DFT results

V_O defect in amorphous In-Zn oxide, In/Zn = 1/1, mean over 4 sites with 1 In + 3 Zn around the O site by DFT-HSE06 (remark: a learned potential made the glass; not checked against measurements) -> minimum activation energy for a single vacancy jump, charge state +2 0.35 eV